First-principles data

Calculations on chlorine(V) fluoride (space group I4) with r²SCAN yield a net moment of 0.0 μB per atom.

Calculations on Ti6CuGa (space group P4/mmm) with r²SCAN yield a largest atomic moment of 0.66 μB, a magnetisation of 0.00 T, a size of the spin polarisation at Fermi level of 0.00 % and a lead of parallel spins over the best other order of -15 meV per magnetic atom.

Calculations on Ca2Y2O5 (space group R-3m) with r²SCAN yield an energy of formation of -3.5 eV per atom.

With r²SCAN, we obtain for Li2Mn2GeO5 (space group P21) a bulk modulus of 86 GPa.

With r²SCAN, we obtain for MgIr2Zn5 (space group I4mm) a density of 10.94 g/cm³, an energy above competing phases of 42 meV/atom, a cohesive energy of 3.21 eV/atom and a states at Fermi level of 0.30 per eV per atom.

Calculations on LiBe2AlO4 (space group P3m1) with r²SCAN yield an energy of formation of -2.9 eV per atom.

Calculations on the (041) surface of Fe2AlB2 (space group Pbam) with r²SCAN yield a surface energy of 2.3 J/m².

Calculations on In7GaP8 (space group F-43m) with r²SCAN+rVV10 yield a bulk modulus of 72 GPa.

With r²SCAN, we obtain for a Mn3Ir4Ga(10-10) slab (space group P-6m2) a surface energy of 1.9 J/m².

With r²SCAN, we obtain for Al2RhO5 (space group C2/c) an energy of formation of -2.4 eV per atom.

Calculations on VCu2Bi (space group I4/mmm) with r²SCAN+rVV10 yield a density of 9.63 g/cm³, an energy above competing phases of 407 meV/atom, a cohesive energy of 3.55 eV/atom and a states at Fermi level of 0.37 per eV per atom.

With r²SCAN+rVV10, we obtain for SmAlSF4 (space group C2/m) (remark: 4f levels left out) a theoretical band gap of 1.4 eV.

Calculations on CaPbO3 (space group Pnma) with r²SCAN+rVV10 yield a net moment of 0.0 μB per atom.

Calculations on Mg2TiNbO5N (space group P1) with r²SCAN yield a volume of 11 Å³ per atom.

Calculations on Y3RuSb4 (space group P63/mmc) with r²SCAN+rVV10 yield an energy of formation of -1.0 eV per atom.

Calculations on TaNb2Te5 (space group C2/m) with r²SCAN+rVV10 yield a largest atomic moment of 0.99 μB, a magnetisation of 0.00 T, a size of the spin polarisation at Fermi level of 0.00 % and a lead of parallel spins over the best other order of -29 meV per magnetic atom.

Calculations on Lu2NiO5 (space group Immm) with r²SCAN+U yield an energy of formation of -2.6 eV per atom.

With r²SCAN, we obtain for Cr7N (space group P4/nmm) an energy of formation of -0.2 eV per atom.

Calculations on LaYGa2O6 (space group P31m) with r²SCAN yield a density of 5.85 g/cm³, an energy above competing phases of 115 meV/atom and a cohesive energy of 5.97 eV/atom.

With r²SCAN, we obtain for Mo(N3)3 (space group Pm-3m) a largest atomic moment of 1.07 μB, a magnetisation of 0.00 T and a lead of parallel spins over the best other order of -315 meV per magnetic atom.

Calculations on CoInF7 (space group C2/c) with r²SCAN+U+rVV10 (remark: the magnetic order is undecided) yield a largest atomic moment of 0.77 μB, a magnetisation of 0.10 T and a lead of parallel spins over the best other order of 0.0 meV per magnetic atom.

With r²SCAN+rVV10, we obtain for V5As2Se4 (space group Pnnm) a largest atomic moment of 1.98 μB, a magnetisation of 0.00 T and a size of the spin polarisation at Fermi level of 0.00 %.

Calculations on Ir2SiO6 (space group P-421m) with r²SCAN yield a largest atomic moment of 0.30 μB, a magnetisation of 0.00 T, a size of the spin polarisation at Fermi level of 0.00 % and a lead of parallel spins over the best other order of -13 meV per magnetic atom.

Calculations on Ga2Ge7 (space group P-3m1) with r²SCAN yield a density of 5.40 g/cm³, an energy above competing phases of 20 meV/atom, a cohesive energy of 3.63 eV/atom and a states at Fermi level of 0.07 per eV per atom.